Computed values

The Al-B pair (Al on Mo's site and interstitial B) in Mo (space group Im-3m) (108-site supercell) was studied in RPBE on rescaled r2SCAN geometries (remark: not checked against measurements; too high if a lone guest has a lower form; the interaction reaches far, so further shells and periodic images may matter; only an order of magnitude, with no vibrational entropy), where its log10 of the equilibrium pairing constant (the pairs' concentration over the product of the lone atoms', all per host atom, in dilute solution at 100 °C) equals 4.8 and its log10 of the equilibrium pairing constant (the pairs' concentration over the product of the lone atoms', all per host atom, in dilute solution at 400 °C) equals 2.9.

The N-P pair (interstitial N and P on Ru's site) in Ru (ruthenium) (space group P6<sub>3</sub>/mmc, No. 194) (96-atom host supercell) was studied in RPBE on rescaled r2SCAN geometries (remark: not checked against measurements; the interaction reaches far, so further shells and periodic images may matter; only an order of magnitude, with no vibrational entropy), where its log10 of the equilibrium pairing constant (the pairs' concentration over the product of the lone atoms', all per host atom, in dilute solution at 100 °C) equals 14.9 and its log10 of the equilibrium pairing constant (the pairs' concentration over the product of the lone atoms', all per host atom, in dilute solution at 400 °C) equals 8.4.

The Ru-N pair (Ru on Cu's site and interstitial N) in CuAl<sub>2</sub> (copper dialuminide) (space group I4/mcm, No. 140) (structure: θ phase, supercell size: 96 sites) was studied in PBEsol on rescaled r2SCAN geometries (remark: not checked against measurements; only an order of magnitude, with no vibrational entropy), where its log10 of the equilibrium pairing constant (the pairs' concentration over the product of the lone atoms', all per host atom, in dilute solution at 100 °C) equals 2.7 and its log10 of the equilibrium pairing constant (the pairs' concentration over the product of the lone atoms', all per host atom, in dilute solution at 400 °C) equals 2.2.

Within PBEsol on rescaled r2SCAN geometries, the In-Ni pair (In on Ag's site and Ni on Ag's site) in Ag (silver) (space group Fm-3m, No. 225) (108-atom host supercell) (remark: not checked against measurements; only an order of magnitude, with no vibrational entropy) is found to have a log10 of the equilibrium pairing constant (the pairs' concentration over the product of the lone atoms', all per host atom, in dilute solution at 100 °C) of 2.4 and a log10 of the equilibrium pairing constant (the pairs' concentration over the product of the lone atoms', all per host atom, in dilute solution at 400 °C) of 1.9.

Within PBEsol on rescaled r2SCAN geometries, the Cl-O pair (Cl on Ni's site and O off-centre on a vacant Ni site) in NiAl (nickel monoaluminide) (space group Pm-3m, No. 221) (structure type: CsCl, supercell size: 108 sites) (remark: not checked against measurements; may include binding to the vacancy beside O; the two sharing one site, which wasn't tried, may be lower; the interaction reaches far, so further shells and periodic images may matter; only an order of magnitude, with no vibrational entropy) is found to have a log10 of the equilibrium pairing constant (the pairs' concentration over the product of the lone atoms', all per host atom, in dilute solution at 100 °C) of 7.5 and a log10 of the equilibrium pairing constant (the pairs' concentration over the product of the lone atoms', all per host atom, in dilute solution at 400 °C) of 4.6.

The Cu-N pair (Cu on Al's site and interstitial N) in Al (aluminum) (space group Fm-3m, No. 225) (108-atom host supercell) was studied in PBEsol on rescaled r2SCAN geometries (remark: not checked against measurements; may not be converged with the k-mesh; only an order of magnitude, with no vibrational entropy), where its log10 of the equilibrium pairing constant (the pairs' concentration over the product of the lone atoms', all per host atom, in dilute solution at 100 °C) equals 1.2 and its log10 of the equilibrium pairing constant (the pairs' concentration over the product of the lone atoms', all per host atom, in dilute solution at 400 °C) equals 1.2.

Within r2SCAN, the Al-W pair (Al on Cu's site and W on Cu's site) in Cu (copper) (space group Fm-3m, No. 225) (108-atom host supercell) (remark: not checked against measurements; may not be converged with the k-mesh; only an order of magnitude, with no vibrational entropy) is found to have a log10 of the equilibrium pairing constant (the pairs' concentration over the product of the lone atoms', all per host atom, in dilute solution at 100 °C) of 2.2 and a log10 of the equilibrium pairing constant (the pairs' concentration over the product of the lone atoms', all per host atom, in dilute solution at 400 °C) of 1.9.